First-principles data

ilmenite-type LaAlO3 (stress-free, space group R-3) was studied in r2SCAN+rVV10 (remark: not checked against measurements; the ilmenite-type cell is probably only metastable; the ilmenite-type cell's phonons weren't tested), where its mean bond length of La equals 2.376 Å, its effective coordination number of La equals 5, its mean bond length of Al equals 1.945 Å and its effective coordination number of Al equals 6.
LaScO$_{3}$ (perovskite) (film orientation: (110), biaxial strain: 0%, SG: P-1) was studied in r2SCAN+rVV10 (remark: not checked against measurements), where its mean bond length of La equals 2.518 Å, its shortest bond of La equals 2.383 Å, its effective coordination number of La equals 6.6, its largest displacement of La from its ideal site equals 0.24 Å, its mean bond length of Sc equals 2.097 Å and its shortest bond of Sc equals 2.089 Å.
LaLuO$_{3}$ (perovskite) (Pnma, fully optimized at zero pressure) was studied in r2SCAN+rVV10 (remark: not checked against measurements), where its mean bond length of La equals 2.485 Å, its shortest bond of La equals 2.366 Å, its effective coordination number of La equals 5.8, its largest displacement of La from its ideal site equals 0.30 Å, its mean bond length of Lu equals 2.188 Å and its shortest bond of Lu equals 2.176 Å.